Crystal  System  Theory  Remark  ⁶⁷Zn quadrupole coupling constant (C_Q) [MHz]
amorphous InGaZnO4 of low density (5.53 g/cm³)  Zn atom (bonded to 4 O; 3.44 Å from the defect) at an O vacancy (charge +2; the missing O was bonded to 1 In, 1 Ga and 1 Zn; nearest metals Zn at 2.4 Å, In at 2.5 Å, Ga at 2.7 Å, Zn at 3.0 Å and In at 3.2 Å)  LAK on r²SCAN geometries  such values missed their lab check; a learned potential made the glass  8.6